DFT results

Calculations on Nb4CN2 (I4/mmm) (+1.5% biaxial strain in the (001) plane) with LAK yield a theoretical bandgap of 0.00 eV.